Calculated properties

We ran r2SCAN meta-GGA on YBCO (Ba2YCu3O7) and found that its field gradient Vzz (Ba) is 10.5 ×10²¹ V/m², its field gradient's asymmetry (Ba) is 0.97, its quadrupole coupling size (Ba) is 59.9 MHz, its highest NQR line (Ba) is 34.3 MHz, its field gradient Vzz (Y) is -2.08 ×10²¹ V/m² and its field gradient's asymmetry (Y) is 0.83. When Sr5Pd2In [I4/mcm] is calculated with r2SCAN meta-GGA, the field gradient Vzz (Pd) is -6.82 ×10²¹ V/m², the field gradient's asymmetry (Pd) is 0.06, the quadrupole coupling size (Pd) is 109 MHz, the highest NQR line (Pd) is 32.6 MHz, the field gradient Vzz (In) is -0.33 ×10²¹ V/m² and the field gradient's asymmetry (In) is 0.00. When rhombohedral RbBiCo2Cl8 [R-3] is calculated with r²SCAN+U+rVV10, the field gradient Vzz (Rb) is 1.29 ×10²¹ V/m², the field gradient's asymmetry (Rb) is 0.00, the quadrupole coupling size (Rb) is 4.15 MHz, the highest NQR line (Rb) is 2.08 MHz, the field gradient Vzz (Bi) is -1.30 ×10²¹ V/m² and the field gradient's asymmetry (Bi) is 0.00. We ran r2SCAN meta-GGA on tetragonal CaYIrAg [P4mm] and found that its field gradient Vzz (Ca) is -0.76 ×10²¹ V/m², its field gradient's asymmetry (Ca) is 0.00, its quadrupole coupling size (Ca) is 0.751 MHz, its highest NQR line (Ca) is 0.161 MHz, its field gradient Vzz (Y) is 1.11 ×10²¹ V/m² and its field gradient's asymmetry (Y) is 0.00. When triclinic C16H26Cl2CoN2O2 [P-1] is calculated with r²SCAN+rVV10, the field gradient Vzz (Cl) is 6.60 ×10²¹ V/m², the field gradient's asymmetry (Cl) is 0.31, the quadrupole coupling size (Cl) is 13.0 MHz and the highest NQR line (Cl) is 6.63 MHz. When Ti4InSbN2 [P-6m2] is calculated with r2SCAN meta-GGA, the field gradient Vzz (In) is -25.2 ×10²¹ V/m², the field gradient's asymmetry (In) is 0.00, the quadrupole coupling size (In) is 470 MHz, the highest NQR line (In) is 78.4 MHz, the field gradient Vzz (Sb) is -20.0 ×10²¹ V/m² and the field gradient's asymmetry (Sb) is 0.00. When tetragonal Ba2Pd4In3Sn [P-4m2] is calculated with r2SCAN meta-GGA, the field gradient Vzz (Ba) is 0.62 ×10²¹ V/m², the field gradient's asymmetry (Ba) is 0.23, the quadrupole coupling size (Ba) is 3.56 MHz, the highest NQR line (Ba) is 1.80 MHz, the field gradient Vzz (Sn) is -6.66 ×10²¹ V/m² and the field gradient's asymmetry (Sn) is 0.00. We ran r2SCAN meta-GGA on hexagonal Cr4GaC2As [P-6m2] and found that its field gradient Vzz (As) is -11.9 ×10²¹ V/m², its field gradient's asymmetry (As) is 0.00, its quadrupole coupling size (As) is 89.5 MHz and its highest NQR line (As) is 44.7 MHz. We ran r2SCAN meta-GGA on Zr3Ru4Zn [P4/mmm] and found that its field gradient Vzz (Zn) is -0.65 ×10²¹ V/m², its field gradient's asymmetry (Zn) is 0.00, its quadrupole coupling size (Zn) is 1.90 MHz and its highest NQR line (Zn) is 0.571 MHz. We ran r²SCAN+rVV10 on cubic La4GaSe3 [Pm-3m] and found that its field gradient Vzz (Ga) is 0.00 ×10²¹ V/m², its field gradient Vzz (Se) is 3.32 ×10²¹ V/m² and its field gradient's asymmetry (Se) is 0.00. We ran r²SCAN+rVV10 on orthorhombic SBr4 [Ama2] and found that its field gradient Vzz (S) is -15.3 ×10²¹ V/m², its field gradient's asymmetry (S) is 0.06, its quadrupole coupling size (S) is 25.7 MHz and its highest NQR line (S) is 12.9 MHz. When monoclinic CsYSiS4 [P2_1] is calculated with r²SCAN+rVV10, the field gradient Vzz (Cs) is 6.59 ×10²¹ V/m², the field gradient's asymmetry (Cs) is 0.35, the quadrupole coupling size (Cs) is 0.546 MHz, the highest NQR line (Cs) is 0.116 MHz, the field gradient Vzz (Y) is 3.81 ×10²¹ V/m² and the field gradient's asymmetry (Y) is 0.98. We ran r2SCAN meta-GGA on monoclinic Sr2InRhO6 [P2_1/c] and found that its field gradient Vzz (Sr) is -5.06 ×10²¹ V/m², its field gradient's asymmetry (Sr) is 0.27, its quadrupole coupling size (Sr) is 37.3 MHz, its highest NQR line (Sr) is 6.18 MHz, its field gradient Vzz (In) is 5.62 ×10²¹ V/m² and its field gradient's asymmetry (In) is 0.28. When tetragonal ScPt5B [P4/mmm] is calculated with r2SCAN meta-GGA, the field gradient Vzz (Sc) is -0.43 ×10²¹ V/m², the field gradient's asymmetry (Sc) is 0.00, the quadrupole coupling size (Sc) is 2.29 MHz, the highest NQR line (Sc) is 0.491 MHz, the field gradient Vzz (B) is 0.24 ×10²¹ V/m² and the field gradient's asymmetry (B) is 0.00. When tetragonal NdNiO2 [P4/mmm] is calculated with r²SCAN+U, the field gradient Vzz (Ni) is 1.62 ×10²¹ V/m², the field gradient's asymmetry (Ni) is 0.00, the quadrupole coupling size (Ni) is 6.34 MHz, the highest NQR line (Ni) is 3.17 MHz, the field gradient Vzz (O) is 3.54 ×10²¹ V/m² and the field gradient's asymmetry (O) is 0.40. When ScRhGa5 [P4/mmm] is calculated with r2SCAN meta-GGA, the field gradient Vzz (Sc) is -1.07 ×10²¹ V/m², the field gradient's asymmetry (Sc) is 0.00, the quadrupole coupling size (Sc) is 5.69 MHz, the highest NQR line (Sc) is 1.22 MHz, the field gradient Vzz (Rh) is 0.31 ×10²¹ V/m² and the field gradient's asymmetry (Rh) is 0.00. When Sr2Au3P [Fmmm] is calculated with r2SCAN meta-GGA, the field gradient Vzz (P) is -5.18 ×10²¹ V/m² and the field gradient's asymmetry (P) is 0.10. When monoclinic Ti4V2In3C3 [C2/c] is calculated with r2SCAN meta-GGA, the field gradient Vzz (V) is 3.71 ×10²¹ V/m², the field gradient's asymmetry (V) is 0.19, the quadrupole coupling size (V) is 4.66 MHz and the highest NQR line (V) is 0.995 MHz. When rhombohedral CsSbF6 [R-3m] is calculated with r2SCAN meta-GGA, the field gradient Vzz (Cs) is 4.62 ×10²¹ V/m², the field gradient's asymmetry (Cs) is 0.00, the quadrupole coupling size (Cs) is 0.383 MHz, the highest NQR line (Cs) is 0.082 MHz, the field gradient Vzz (Sb) is -1.41 ×10²¹ V/m² and the field gradient's asymmetry (Sb) is 0.00. We ran r2SCAN meta-GGA on TaIr3 [P63/mmc] and found that its field gradient Vzz (Ta) is -6.87 ×10²¹ V/m², its field gradient's asymmetry (Ta) is 0.00, its quadrupole coupling size (Ta) is 526 MHz and its highest NQR line (Ta) is 113 MHz. We ran r²SCAN+rVV10 on monoclinic NaInSnCl4 [P2_1/m] and found that its field gradient Vzz (Na) is -0.88 ×10²¹ V/m², its field gradient's asymmetry (Na) is 0.73, its quadrupole coupling size (Na) is 2.22 MHz, its highest NQR line (Na) is 1.21 MHz, its field gradient Vzz (In) is -11.6 ×10²¹ V/m² and its field gradient's asymmetry (In) is 0.23. We ran r2SCAN meta-GGA on hexagonal BaReH9 [P6_3/mmc] and found that its field gradient Vzz (Ba) is -3.04 ×10²¹ V/m², its field gradient's asymmetry (Ba) is 0.00, its quadrupole coupling size (Ba) is 17.4 MHz, its highest NQR line (Ba) is 8.68 MHz, its field gradient Vzz (Re) is 3.62 ×10²¹ V/m² and its field gradient's asymmetry (Re) is 0.00. We ran r2SCAN meta-GGA on trigonal RbHo(SeO4)2 [P-3] and found that its field gradient Vzz (Rb) is 3.00 ×10²¹ V/m², its field gradient's asymmetry (Rb) is 0.00, its quadrupole coupling size (Rb) is 9.69 MHz, its highest NQR line (Rb) is 4.84 MHz, its field gradient Vzz (Se) is -6.72 ×10²¹ V/m² and its field gradient's asymmetry (Se) is 0.00. When trigonal Ta3SeBr4Cl3 [P3m1] is calculated with r²SCAN+rVV10, the field gradient Vzz (Cl) is -6.14 ×10²¹ V/m², the field gradient's asymmetry (Cl) is 0.30, the quadrupole coupling size (Cl) is 12.1 MHz and the highest NQR line (Cl) is 6.16 MHz. When monoclinic SbP2 [C2/m] is calculated with r²SCAN+rVV10, the field gradient Vzz (Sb) is -14.8 ×10²¹ V/m², the field gradient's asymmetry (Sb) is 0.34, the quadrupole coupling size (Sb) is 194 MHz and the highest NQR line (Sb) is 56.9 MHz. We ran r2SCAN meta-GGA on orthorhombic SrCu [Pnma] and found that its field gradient Vzz (Sr) is -4.81 ×10²¹ V/m², its field gradient's asymmetry (Sr) is 0.71, its quadrupole coupling size (Sr) is 35.5 MHz, its highest NQR line (Sr) is 5.67 MHz, its field gradient Vzz (Cu) is 3.40 ×10²¹ V/m² and its field gradient's asymmetry (Cu) is 0.93. We ran r2SCAN meta-GGA on TlZrTaO6 [P42nm] and found that its field gradient Vzz (Ta) is 12.8 ×10²¹ V/m², its field gradient's asymmetry (Ta) is 0.25, its quadrupole coupling size (Ta) is 979 MHz and its highest NQR line (Ta) is 208 MHz. We ran r2SCAN meta-GGA on orthorhombic KNa2AgO2 [Pnnm] and found that its field gradient Vzz (K) is 5.15 ×10²¹ V/m², its field gradient's asymmetry (K) is 0.06, its quadrupole coupling size (K) is 7.51 MHz, its highest NQR line (K) is 3.76 MHz, its field gradient Vzz (Na) is 2.88 ×10²¹ V/m² and its field gradient's asymmetry (Na) is 0.00. When orthorhombic Fe2IrPd [Pmmm] is calculated with r2SCAN meta-GGA, the field gradient Vzz (Fe) is -1.34 ×10²¹ V/m², the field gradient's asymmetry (Fe) is 0.85, the field gradient Vzz (Pd) is 3.53 ×10²¹ V/m², the field gradient's asymmetry (Pd) is 0.45, the quadrupole coupling size (Pd) is 56.4 MHz and the highest NQR line (Pd) is 16.3 MHz. We ran r2SCAN meta-GGA on orthorhombic Sr2Pd2In [Fdd2] and found that its field gradient Vzz (Sr) is -5.35 ×10²¹ V/m², its field gradient's asymmetry (Sr) is 0.70, its quadrupole coupling size (Sr) is 39.5 MHz, its highest NQR line (Sr) is 6.31 MHz, its field gradient Vzz (Pd) is -9.13 ×10²¹ V/m² and its field gradient's asymmetry (Pd) is 0.69. When tetragonal Zr5AlSb2 [I4/mcm] is calculated with r2SCAN meta-GGA, the field gradient Vzz (Al) is 1.34 ×10²¹ V/m², the field gradient's asymmetry (Al) is 0.00, the quadrupole coupling size (Al) is 4.75 MHz, the highest NQR line (Al) is 1.43 MHz, the field gradient Vzz (Sb) is 12.0 ×10²¹ V/m² and the field gradient's asymmetry (Sb) is 0.93. We ran r2SCAN meta-GGA on tetragonal Ba2In4GaAl3 [P-4m2] and found that its field gradient Vzz (Ba) is 3.18 ×10²¹ V/m², its field gradient's asymmetry (Ba) is 0.23, its quadrupole coupling size (Ba) is 18.1 MHz, its highest NQR line (Ba) is 9.15 MHz, its field gradient Vzz (Ga) is -6.32 ×10²¹ V/m² and its field gradient's asymmetry (Ga) is 0.00.